Crystal & Space group & Case & Method & Cell volume per atom [Å^3/atom] \\
\hline
Al3Cu2 & P-3m1, trigonal & -0.8% biaxial strain in the (0001) plane & EAM (force field) & 16 \\
ordered Hf0.25Zr0.75O2 & Amm2, orthorhombic & +1% uniaxial strain along [100] & PET-OMAD-S (machine-learned potential) & 11 \\